First-principles data

orthorhombic TaSrNO₂ (Ima2) | DFT (r2SCAN) | heat of formation -2.71 eV per atom